Computed values

An ordered monolayer of the amine C4H11N (R-NH2 → RNH2*, R = butyl) on clean Nb(110) (5.21 molecules per nm², 2 per cell) was studied in optB88-vdW on rev-vdW-DF2 geometries (remark: not checked against measurements), where its reaction energy per molecule (from the uncoated surface and the gas, negative if favourable) equals -1.22 eV. Within optB88-vdW on rev-vdW-DF2 geometries, an ordered monolayer of the sulfonic acid C8H18O3S (R-SO3H → RSO3* + H*, R = octyl, H* on a surface anion) on clean hexagonal La₂O₃(0001) (4.99 molecules per nm², 2 per cell) (remark: not checked against measurements; includes a rearrangement of the surface) is found to have a reaction energy per molecule (from the uncoated surface and the gas, negative if favourable) of -2.80 eV.